Relaxed structures from a DFT study of these cases:
- C on O's site with added H near the interface of amorphous HfO2 on amorphous In2O3
- C on O's site near the interface of amorphous HfO2 on amorphous In2O3

They can include metastable forms and reference structures, such as a clean host or a free molecule. Learned potentials proposed many of the starting structures, and made any amorphous part.

A periodic cell (Hf40In52O158), relaxed in r2SCAN:
250
Lattice="11 0 0 0 11 0 0 0 26.2338" pbc="T T T"
O 9.517 6.921 0.204
In 2.048 5.408 0.334
O 4.128 6.237 0.337
Hf 7.761 8.051 0.26
O 5.827 9.362 0.28
O 10.918 4.469 0.393
Hf 5.874 5.237 0.377
O 1.089 0.779 0.543
In 9.757 0.095 0.633
O 7.713 0.933 0.737
O 2.674 3.492 1.071
In 4.189 8.165 1.07
O 2.476 9.415 1.095
O 8.557 9.43 1.521
In 5.899 0.14 1.565
O 3.898 1.087 1.605
In 0.703 2.781 1.602
O 6.864 6.816 1.568
In 0.562 8.34 1.67
O 9.898 1.732 1.98
In 10.064 5.563 2.025
O 1.8 6.663 2.015
In 7.959 2.71 2.158
O 5.483 4.509 2.198
In 2.225 0.114 2.431
O 6.115 1.895 2.728
O 8.389 4.638 2.825
In 4.212 2.891 2.864
O 0.419 10.049 2.991
O 0.397 4.332 3.082
O 10.235 7.389 3.069
O 4.595 7.537 3.087
In 6.697 5.835 3.398
O 1.357 1.768 3.465
In 8.153 9.032 3.502
O 6.218 10.087 3.519
In 3.006 6.243 3.62
In 10.266 0.967 3.962
O 8.263 1.895 4.167
O 2.973 10.29 4.225
O 3.286 4.294 4.332
O 7.95 7.241 4.537
In 6.451 0.906 4.746
In 4.561 8.981 4.715
O 9.298 10.261 4.686
O 4.404 1.862 4.786
In 1.222 3.538 4.821
In 1.139 9.308 4.871
In 10.133 6.688 5.056
O 2.542 7.64 5.143
O 6.391 4.842 5.202
O 10.459 2.416 5.488
In 8.455 3.295 5.737
O 0.74 5.441 5.874
In 4.839 3.61 5.991
In 3.058 0.777 6.11
O 5.446 7.685 6.094
O 10.703 8.393 6.182
O 9.023 5.324 6.261
O 1.145 10.844 6.338
O 6.638 2.455 6.392
In 7.093 6.431 6.421
O 4.562 10.368 6.471
O 7.125 10.739 6.479
O 1.786 2.614 6.699
In 8.958 9.765 6.702
In 2.445 6.415 6.898
In 0.036 1.519 7.424
O 4 5.021 7.36
O 7.903 8.103 7.549
O 4.165 2.083 7.599
In 10.598 4.745 7.629
In 5.869 9.1 7.625
O 9.415 2.987 7.79
In 5.967 1.05 7.86
In 0.683 9.296 8.076
O 10.083 10.787 8.166
O 2.05 7.774 8.348
In 2.744 3.366 8.518
O 1.455 5.075 8.523
O 7.116 5.457 8.453
O 2.279 10.755 8.76
O 5.086 7.747 8.976
In 5.144 5.696 9.114
O 3.591 10.274 9.054
In 8.624 7.024 9.229
O 10.476 7.926 9.16
O 6.453 10.454 9.198
In 8.134 3.713 9.389
O 1.099 2.221 9.472
O 6.634 2.24 9.47
O 9.755 5.157 9.582
In 0.953 6.619 9.927
O 4.009 4.16 10.077
In 7.906 0.448 10.328
O 3.639 10.205 10.505
In 1.978 0.679 10.716
O 9.205 2.203 10.732
In 4.606 8.358 10.864
O 7.761 7.507 11.022
In 5.299 2.737 11.12
In 0.073 3.236 11.053
O 2.624 7.378 11.146
O 7.096 4.193 11.333
O 5.125 6.298 11.259
O 3.457 1.819 11.547
O 1.251 4.937 11.502
O 0.674 10.319 11.519
O 10.829 7.235 11.778
In 3.31 5.389 11.852
O 6.628 1.303 12.066
O 8.545 10.329 12.189
In 6.926 6.056 12.292
In 9.089 8.307 12.408
In 1.409 8.564 12.372
In 8.16 2.808 12.543
O 0.833 1.857 12.684
O 5.501 8.827 12.722
O 10.015 3.819 12.917
O 4.51 3.867 13.024
In 10.415 0.098 13.053
In 10.7 5.681 13.13
In 6.616 10.537 13.225
In 2.865 2.55 13.387
O 2.986 9.187 13.569
O 8.549 6.621 13.665
O 10.723 9.031 13.711
O 3.288 6.266 13.791
O 9.187 1.624 14.016
O 5.899 6.276 14.185
O 7.123 3.521 14.258
O 1.472 3.985 14.269
Hf 4.42 7.935 14.374
Hf 10.985 2.652 14.635
O 3.72 1.145 14.675
Hf 5.39 4.332 14.867
O 0.522 6.479 14.856
In 2.276 10.603 14.897
O 0.449 0.583 15.018
O 8.578 8.875 15.084
O 6.872 0.433 15.168
O 5.995 8.62 15.351
Hf 2.275 5.599 15.45
Hf 7.344 7.195 15.648
Hf 10.517 8.158 15.581
Hf 7.923 2.263 15.714
O 9.596 3.688 15.708
O 3.593 4.02 15.831
O 1.324 8.956 15.793
O 3.413 7.203 16.172
Hf 4.924 0.699 16.321
O 5.868 2.675 16.335
O 3.773 9.957 16.333
O 6.299 5.407 16.45
O 9.273 6.612 16.441
O 9.169 0.902 16.603
O 0.909 2.438 16.568
Hf 8.071 10.145 16.584
O 10.112 9.557 17.103
Hf 0.093 0.77 17.441
Hf 9.287 4.824 17.38
O 1.73 5.107 17.355
Hf 2.503 8.608 17.365
O 7.471 8.408 17.476
O 6.305 10.87 17.548
O 8.014 3.19 17.585
O 3.681 1.341 17.732
Hf 2.54 3.184 17.673
Hf 6.295 4.121 17.998
O 0.732 7.537 18.013
O 1.519 10.42 17.997
O 4.362 3.753 18.479
O 7.724 5.529 18.502
O 10.611 4.479 18.774
O 1.474 1.729 18.946
O 8.502 10.252 18.876
Hf 10.171 8.662 18.994
O 10.064 1.538 19.06
Hf 6.562 9.645 19.112
O 3.242 9.082 19.233
Hf 1.222 5.86 19.282
Hf 2.938 0.193 19.402
O 5.826 7.851 19.44
O 3.135 6.332 19.526
O 2.118 3.932 19.621
O 9.025 7.339 19.899
O 4.992 10.763 19.9
Hf 0.21 2.954 20.123
O 6.132 4.418 20.145
Hf 7.153 6.417 20.239
O 10.573 10.013 20.368
Hf 8.928 0.577 20.459
Hf 4.125 3.704 20.491
O 0.483 7.538 20.524
Hf 4.035 7.671 20.535
O 7.234 1.797 20.636
O 3.691 1.745 20.771
O 7.192 10.224 21.07
O 0.297 4.959 21.153
O 1.982 10.764 21.225
O 8.468 5.14 21.289
O 9.595 2.475 21.374
Hf 5.659 0.774 21.539
O 5.457 6.597 21.481
Hf 7.462 3.509 21.848
Hf 9.908 6.547 21.81
Hf 0.901 9.124 21.784
O 3.216 4.704 21.949
O 1.115 2.473 21.951
O 7.799 7.573 22.032
O 2.781 8.099 22.053
O 5.396 2.835 22.189
O 9.307 0.12 22.412
O 10.04 8.512 22.631
O 4.281 10.931 22.73
Hf 2.527 1.105 22.801
Hf 1.345 4.429 22.941
Hf 8.059 9.526 22.905
O 0.736 6.493 23.134
O 6.471 4.799 23.196
Hf 10.24 1.758 23.305
Hf 6.401 6.833 23.37
O 6.81 0.339 23.535
O 8.268 2.862 23.583
Hf 4.463 4.367 23.608
O 6.141 8.868 23.595
O 0.852 0.564 23.794
O 3.01 2.817 23.801
O 9.32 6.197 23.816
O 4.476 6.449 23.817
O 1.167 9.002 23.851
O 10.838 3.617 23.988
Hf 2.616 7.307 24.005
O 2.508 5.183 24.469
Hf 5.053 10.316 24.547
Hf 10.482 7.773 24.675
O 3.181 0.435 24.843
O 8.601 8.882 24.776
O 9.355 1.114 25.041
O 3.518 8.9 24.985
Hf 7.4 1.768 25.123
In 9.331 4.603 25.161
O 6.842 6.556 25.328
O 5.012 3.773 25.464
Hf 1.725 10.198 25.471
O 5.523 1.034 25.631
O 1.261 7.224 25.655
In 3.631 2.166 25.947
O 7.693 3.683 26.198
O 10.864 9.414 26.153
